Simulation summary

Within DFT-HSE06, Cl4 K2 Rb1 Tl1 [P2/m] is found to have a cell parameter a of 7.904 angstrom, a lattice parameter b of 4.567 angstrom and a c lattice constant of 7.935 angstrom. Within r2SCAN+D3(BJ), BiSbSe3 [Pmn21] is found to have a hole eff. mass (directional harmonic avg.) of 0.809 m0. The (10-10) surface of NiAl5 [P-3m1] (9.8 Å film) was studied in DFT-r2SCAN, where its surface energy per unit area equals 1.13 J m-2. Cs2CuMnCl6 [I4/mmm] was studied in SevenNet-0 (machine-learned potential), where its E_form equals -1.41 eV atom⁻¹. Ca1 Ni1 Si3 [I4mm] was studied in HISS, where its electronic DOS in a window of about ±0.4 eV centered on the Fermi energy equals 0.220 states/eV per atom. Within DFT-r2SCAN, Fe at the Rh position (Fe_{Rh}) in Mg1 Rh1 Ru1 Zr1 [F-43m] (1 out of 8) is found to have an electronic DOS in a window of about ±0.4 eV centered on the Fermi energy of 0.521 states/eV per atom, a spin polarisation in the vicinity of the Fermi level of -9.73 % and a maximum local spin moment of 3.115 μ_B. Within DFT-HSE06, a neutral Rh vacancy (site 2 of 3) in Y6Rh5Pd [Cmmm] (36-atom cell, from the pure elements) (remark: doubtful: it includes the strain energy of another functional's geometry) is found to have a formation enthalpy of 1.94 eV. Within BLYP, the (110) surface plane of Cu1 In1 Mg1 Ti1 [P4mm] (film 10.7 angstroms in thickness) is found to have an electronic DOS in a window of about ±0.2 eV centered on the Fermi energy of 0.983 states/eV per atom.